Calculated properties

chlorinated HfO$_{2}$($\bar{1}$11) (monoclinic) with 2.3 terminal Cl and 6.9 bridging Cl per square nanometre, one impact of a neutral 50 eV Ar atom, incident along the normal, aimed at a point 0.1 Å from the highest Hf atom, on a line that passes 0.10 Å from Hf at the top and 1.27 Å from O 1.5 Å below the top, slab at 0 K, depths below the host's highest atom, negative above it by r2SCAN molecular dynamics (remark: one trajectory, not a mean) => depth of the projectile (at 26 fs) -1.31 Å, depth of the projectile (at 33.8 fs) -1.72 Å, depth of the projectile (at 40.7 fs) -2.33 Å, depth of the projectile (at 47.4 fs) -2.96 Å, depth of the projectile (at 60.6 fs) -4.22 Å, depth of the projectile (at 67.1 fs) -4.84 Å
C in Fd-3m, Mo on C's site, charge +1, spin 1/2, about C2v symmetry, nucleus: C with 3 C at 1.50 to 1.54 Å and 1 Mo at 1.86 Å, 1.86 Å from the atom with the most spin, mean of 2 alike by PBEsol on HSE06 geometries => isotropic ¹³C hyperfine coupling a -10.3 MHz, axial ¹³C hyperfine coupling b (A∥ = a + 2b) -1.16 MHz, net spin on the atom (in its Voronoi cell) 0.019 electrons
monoanion [Ce(P$_{2}$O$_{7}$)(H$_{2}$O)$_{6}$]⁻ in water solution, square antiprismatic, doublet, ligand bound by 2 phosphoryl O; ligand, in any protonation state: pyrophosphate by B3LYP-D4/C-PCM with no outer waters => bond length from Ce to the ligand's phosphoryl O 2.375 Å, shortest bond length from Ce to water 2.575 Å, longest bond length from Ce to water 2.666 Å
β-Si$_{3}$N$_{4}$(0001) functionalized with 6.0 NH$_{2}$ and 6.0 NH per square nanometer, reaction N-SiI3* + NH3 → N-SiI2(NH2)* + HI (co-reactant's ligand exchange; following N-H* + SiI4 → N-SiI3* + HI; the grafted Si is bonded to one NH of the surface), periodic cell with a 1.50 nm² cross section by transition-state theory on r2SCAN+rVV10 (remark: this method missed its lab check on barriers) => log10 of the rate constant of crossing the barrier in s⁻¹ (from the adsorbed state, 300 °C) 8.0, log10 of the rate constant of crossing the barrier in s⁻¹ (from the adsorbed state, 400 °C) 8.7
GeTe in R3m, polar rhombohedral structure, in biaxial tension in (10-10), equal strains in the plane, free along its normal by HSE06 on r2SCAN geometries (remark: past the first instability in r2SCAN; on a coarse k-mesh that may miss the band edges) => band gap (at r2SCAN's highest stress) 0.23 eV
(101) surface of α-cristobalite SiO$_{2}$ with 4.9 Q³ silanols per nm², reaction O-W(NtBu)2(NMe2)* + H2O2 → O-W(NtBu)2(OOH)* + HNMe2 (co-reactant's ligand exchange; following O-H* + W(NtBu)2(NMe2)2 → O-W(NtBu)2(NMe2)* + HNMe2; the grafted W is bonded to one O of the surface), periodic cell with a 1.63 nm² cross section by r2SCAN+rVV10 => lower bound on the transition state's imaginary frequency 794 cm-1
the reaction Ni(iPr-amd)2* → Ni(CH3CH(CH2)NC(CH3)NCH(CH3)CH3)(iPr-amd)* + H* on Al/Ni-terminated NiAl(110) precovered with 2.4 CH3 per nm², 1.64 nm² cell, iPr-amd: N,N'-diisopropylacetamidinate by rev-vdW-DF2 (remark: this method missed its lab check on clean surfaces' barriers; any barrier to entering the layer is left out; DFT didn't follow the whole path) => energy of the transition state relative to the gas-phase reactant -1.39 eV
single Pb atom on freestanding monolayer 1H-MoTe$_{2}$ with an O_Te substitutional defect in the upper face, at the transition state for crossing the sheet by r2SCAN+rVV10 (remark: the spin state depends on the k-mesh; the saddle is unconfirmed) => Hirshfeld moment of Pb 0.02 μB, net spin moment 0.0 μB
amorphous In-Ga-O with In:Ga = 3:1, O atom (bonded to 3 In and 1 Ga; 2.91 Å from the defect) (the higher in coupling of 2 such) at an O vacancy holding one H (charge +1; as H on metal; the missing O was bonded to 4 In; nearest metals In at 2.2 Å, In at 2.4 Å, In at 2.6 Å, In at 2.7 Å and Ga at 2.9 Å) by r2SCAN meta-GGA (remark: such values missed their lab check; a learned potential made the glass) => quadrupole coupling C_Q of ¹⁷O 2.92 MHz, field-gradient asymmetry η 0.68
1T-SnS$_{2}$-monolayer-supported Sn2 cluster, lowest-lying isomer found, unreacted with the support by r2SCAN+rVV10 (remark: this method missed its lab check) => binding energy per atom against isolated adatoms (positive if bound) 0.08 eV, energy to detach one atom as an isolated adatom 0.15 eV, binding energy per atom against free atoms (positive if bound) 2.40 eV
HCl-induced Ti–N bond rupture in the oxidized titanium nitride surface model Ti(OH)$_{3}$-NH$_{2}$ under aqueous conditions, extra explicit H2O: 3, etchant: 1 mol/L, preassociated, pathway: metal binds incoming ligand first by r2SCAN-D4/SMD//B3LYP-D4 (remark: this method missed its lab check; the metal has fewer neighbors than in many solids, so may react far more easily than its film; the metal may hold too few waters; ωB97M-V's barriers on metals are below measured ones) => Gibbs energy barrier at 25 °C (largest rise from the reactants or any minimum reached first) 39.1 kJ/mol, log10 of the Eyring rate per bond in s⁻¹ (25 °C, 1 mol/L of preassociated etchant) 5.9
wurtzite AlN in P63mc, Ti on Al's site next to Y on Al's site, charge -1, spin 1, about Cs symmetry, nucleus: Al with 4 N at 1.84 to 1.90 Å, 3.15 Å from the atom with the most spin, mean of 2 alike by HSE06 hybrid DFT => quadrupole coupling eQVzz/h of ²⁷Al -3.81 MHz, field-gradient asymmetry η 0.47, net spin on the atom (in its Voronoi cell) 0.008 electrons, net s spin on the atom (in its PAW sphere) 0.001 electrons, net p spin on the atom (in its PAW sphere) 0.002 electrons, net d spin on the atom (in its PAW sphere) 0.001 electrons
gas-phase formation of IrF$_{4}$I$_{2}$ and HF from IrF$_{5}$I and HI by protonolysis by PBE0-D3(BJ)//ωB97X-D3(BJ) (remark: the same calculation in ωB97M-V missed its lab check on transition metals' reaction enthalpies; a species has a lower, rearranged form; strong spin-orbit coupling is left out) => reaction enthalpy at 298 K -99.1 kJ/mol
rutile (TiO$_{2}$), Ir$_{\mathrm{Ti}}$, charge +1, spin 1, about D2h symmetry, nucleus: Ti with 6 O at 1.88 to 2.05 Å, 3.61 Å from the atom with the most spin, mean of 4 alike by r2SCAN on HSE06 geometries (remark: hardly checked against measurements for such a metal; in a test radical the isotropic part was over 25% off the all-electron value) => isotropic ⁴⁷Ti hyperfine coupling a -0.14 MHz, axial ⁴⁷Ti hyperfine coupling b (A∥ = a + 2b) -0.31 MHz
Si$_{0.5}$Ge$_{0.5}$(100) dimer row with OH on Si and H on Ge in every dimer, alternating side to side, band of the O-H stretch of weakly hydrogen-bonded OH bonded to Si (2 modes per cell) at the reacting site after the step O-H* + HfCl4 → O-HfCl3* + HCl, lateral cell size 1.2 nm² by DFT (PBEsol) (remark: one random arrangement of the alloy; the product may have lower forms) => harmonic wavenumber (intensity-weighted mean) 3616 cm-1
clean (0001) surface of ruthenium, band of the rock of CH3 bonded to C (mixed with the twist of CH2 bonded to C and Zn; wag of CH2 bonded to C and Zn; the 4th highest in wavenumber of 4 such; 2 modes per cell) at the reacting site after the step ZnEt2 → ZnEt* + Et*, lateral cell size 1.0 nm² by r2SCAN+rVV10 (remark: such values missed their lab check in r2SCAN+rVV10; the product may have lower forms) => harmonic wavenumber (intensity-weighted mean) 931 cm-1, harmonic wavenumber with D in place of H 680 cm-1
interstitial O near the HfSiO$_{4}$/Si(001) interface, 0.8 Å into the Si from interface 2, the lower (001) face of Si against HfSiO4, bonded to 2 Si at charge 0, bonded to 1 Hf + 1 Si at charge -2 by HISS (remark: one site in one model; shallow levels aren't counted) => stable charge across the gap of Si 0.00 e
Hf$_{0.5}$Zr$_{0.5}$O$_{2}$ in the tetragonal P42/nmc phase with 12.5% scandium and 6.25% molybdenum substitution on the cation sublattice, zero external stress, random alloy modelled by one Hf$_{13}$Zr$_{13}$Sc$_{4}$Mo$_{2}$O$_{64}$ SQS by HSE06 on r2SCAN+rVV10 geometries (remark: not checked against measurements) => calculated band gap (counting any defect levels) 3.58 eV
amorphous In-Ga-Zn oxide (In:Ga:Zn = 10:1:1), O atom (bonded to 3 In and 1 Zn; 3.49 Å from the defect) at an O vacancy (charge +2; the missing O was bonded to 4 In; nearest metals In at 2.3 Å, In at 2.5 Å, In at 2.5 Å, In at 3.1 Å and In at 3.6 Å) by r2SCAN meta-GGA (remark: such values missed their lab check; a learned potential made the glass) => quadrupole coupling C_Q of ¹⁷O -1.75 MHz, field-gradient asymmetry η 0.77
Ti(CH$_{3}$)Cl$_{3}$* dissociation to Ti(CH$_{3}$)Cl$_{2}$* and Cl* on CH$_{3}$-precovered (8.8 nm⁻²), Si-terminated C54-TiSi$_{2}$(111), simulation cell of 1.36 nm² in the surface plane by harmonic transition-state theory on rev-vdW-DF2 (remark: this method missed its lab check on clean surfaces' barriers; the barrier may be too high, as the path starts above the reactants' lowest state; the surface itself rearranges; the layer rearranges into a higher form than its reference, and a lower one may exist; may include a further rebuilding of the surface; may be too fast, as any rise to the separated fragments isn't counted) => log10 of the reaction probability per collision from the gas (300 °C, if the layer doesn't block it) -19.3
amorphous Ga-Zn-O with Ga:Zn = 1:2, 24 Ga atoms, non-defective cell, melt-quench realization 4 by r2SCAN meta-GGA (remark: such values missed their lab check; a learned potential made the glass) => mean size of the quadrupole coupling C_Q of ⁷¹Ga (over all) 14.5 MHz, mean size of the quadrupole coupling C_Q of ⁷¹Ga (over the 19 bonded to 4 O) 14.9 MHz, mean size of the quadrupole coupling C_Q of ⁷¹Ga (over the 5 bonded to 5 O) 12.8 MHz
amorphous InGaZnO4 with 6.9 OH per nm², band of the symmetric C-H stretch of CH3 bonded to Ga (one mode per cell) at the reacting site after the step O-GaMe2* + H2O → O-GaMe(OH)* + CH4 (earlier: GaMe3 binds at O-H and loses Me as CH4), 1.2 nm² cell by DFT (PBEsol) (remark: such values missed their lab check in r2SCAN+rVV10; one small patch, and a learned potential made the glass; the product may have lower forms) => harmonic wavenumber 2971 cm-1
vapor-phase conversion of ZrHF$_{3}$ and BH$_{3}$ into ZrH$_{2}$F$_{2}$ and BH$_{2}$F by exchange of ligands by r2SCAN-D4//ωB97X-D3(BJ) (remark: not checked against measurements) => reaction enthalpy at 298 K 87.6 kJ/mol
the reaction HBr* → Br* + H* on Si-terminated NbSi2(10-12) precovered with 6.5 Br per nm², 1.53 nm² cell by r2SCAN+rVV10//rev-vdW-DF2 (remark: not checked against measurements; the surface itself rearranges) => reaction energy (each species adsorbed separately) -0.74 eV
polar orthorhombic (Pca21) HfO2 with Ca on 6.25% of the cation sites and Ta on 12.5% of the cation sites, stress-free, one quasi-random Hf26Ta4Ca2O64 cell, lowest unconstrained path found for polarization reversal in 32 formula units by r2SCAN+rVV10 (remark: not checked against measurements) => switching barrier 48.2 meV per formula unit
free-standing (101) slab of monoclinic (P21/c) Hf$_{0.5}$Zr$_{0.5}$O$_{2}$ with 3 cation layers, plane-by-plane Hf/Zr ordering, uncovered surfaces by one-shot HSE06 on r2SCAN+rVV10 orbitals and geometries (remark: not checked against measurements; the film left that phase as it relaxed, and what it became depends on the search; the k-mesh can miss a band edge) => calculated band gap (counting any surface states) 6.28 eV
Si$_{2}$N$_{2}$O in Cmc2$_{1}$, P$_{\mathrm{Si}}$–B$_{\mathrm{Si}}$ complex, global-minimum configuration found for each charge state by r2SCAN meta-GGA (remark: not checked against measurements) => relaxation volume (charge 0) -7.5 Å³, slope of the formation energy with tensile biaxial strain in the (001) plane (charge 0) 21 meV/%, slope of the formation energy with tensile strain under uniaxial stress along [100] (charge 0) -62 meV/%
the reaction H2O* → OH* + H* on Rh(111) precovered with 2.5 Me-amd per nm², 1.57 nm² cell, Me-amd: N,N'-dimethylacetamidinate by optB88-vdW//rev-vdW-DF2 (remark: the same calculation in rev-vdW-DF2 missed its lab check on clean surfaces' barriers) => activation barrier from the adsorbed reactant 0.92 eV, reverse activation barrier from the separately adsorbed products 0.86 eV
amorphous Ga-Zn-O with Ga:Zn = 2:1, O atom (of those within 4 Å) whose 1s level changes most at an O vacancy holding one H (charge -1; with two electrons trapped on metals) by LAK on r2SCAN geometries (remark: such values missed their lab check; a learned potential made the glass; some sites may ionize in a larger cell; some sites include a lasting rearrangement of the glass) => size of the quadrupole coupling C_Q of ¹⁷O (mean over 26 sites) 4.56 MHz, size of the quadrupole coupling C_Q of ¹⁷O (lowest of 26 sites) 2.19 MHz, size of the quadrupole coupling C_Q of ¹⁷O (highest of 26 sites) 5.77 MHz, scatter (1σ) of the size of the quadrupole coupling C_Q of ¹⁷O (over 26 sites) 0.95 MHz, size of the quadrupole coupling C_Q of ¹⁷O (mean over the 11 sites where it's bonded to 2 Ga and 1 Zn) 4.88 MHz, size of the quadrupole coupling C_Q of ¹⁷O (mean over the 3 sites where it's bonded to 2 Ga and 2 Zn) 3.11 MHz
Ge(110) surface covered with adsorbed hydrogen, neutral Ga atom on Ge's site, 1.36 nm² slab cell by r2SCAN+rVV10 => mean length of the Ga atom's bonds to the host (in the top atomic layer) 2.45 Å, mean length of the Ga atom's bonds to the host (in the second atomic layer) 2.44 Å, mean length of the Ga atom's bonds to the host (in the third atomic layer) 2.42 Å, mean length of the Ga atom's bonds to the host (in the fourth atomic layer) 2.42 Å, mean length of the Ga atom's bonds to the host (in the sixth atomic layer) 2.42 Å, mean length of the Ga atom's bonds to the host (in the top atomic layer, without that site's H) 2.40 Å
splitting of chemisorbed MoOCl$_{3}$ into adsorbed MoOCl$_{2}$ and a chlorine adatom on Si-terminated Mo$_{5}$Si$_{3}$(110) by RPBE//rev-vdW-DF2 (remark: this method puts whole depositions too far uphill; a bond is so stretched that an adsorbate may be little more than its pieces) => reaction energy (each species adsorbed separately) -0.57 eV
Ga segregated to the coincidence interface between Mo(001) and TiN(001), solute coverage 1 atom per 0.79 nm², 8:9 coincidence cell, 45° rotation, TiN strained -0.7% and -0.7% by r2SCAN meta-GGA (remark: this method missed its lab check; an idealized interface, with no sites tried inside the TiN) => Rice-Wang change in the work of separation per solute atom (negative if embrittling) (solute on the TiN fracture surface) 2.55 eV, change in the work of separation per area (solute on the TiN fracture surface) 0.51 J/m²